Calculated properties

With SevenNet-l3i5 (machine-learned potential), we obtain for MnSi2 (manganese disilicide) (I4/mcm, No. 140) a stiffness matrix element C44 of 59.81 GPa, a ν_H of 0.317, a longitudinal wave speed c_L in a polycrystal of 7.122 km/s, a polycrystalline transverse sound velocity of 3.690 km/s and a Debye temperature derived from elastic moduli of 529.4 K.